Crystal	Symmetry	Functional	Calculated E$_g$ [eV]
RuRh2	P-3m1	WC	0.0